r2SCAN+rVV10 gives the (10-15) face of I2Sb2Sn (P-3m1) a surface formation energy of 0.3 J/m².
r2SCAN+rVV10 gives the (10-12) face of GeSiTe3 (P-31m) a surface formation energy of 0.3 J/m².
r²SCAN predicts that the (310) face of As4Be2GeSi5 (Cm) has a surface formation energy of 1.0 J/m².
r²SCAN predicts that the (010) face of AcNiC2 (actinium nickel carbide) (Cc) (non-spin-polarized) has a surface formation energy of 0.8 J/m².
r²SCAN predicts that the (01-18) face of CsLa3SnTe3 (cesium lanthanum tin telluride) (R3m) (remark: may be polar) has a surface formation energy of 0.4 J/m².
r²SCAN predicts that the (101) face of Sr3Nb2O7 (strontium niobium oxide) (I4/mmm) has a surface formation energy of 1.1 J/m².
r²SCAN gives the (110) surface of Ni6IrSb (Fm-3m) a surface formation energy of 1.9 J/m².
r2SCAN+U gives the (10-17) surface of NiHfO3 (R-3) a surface formation energy of 1.1 J/m².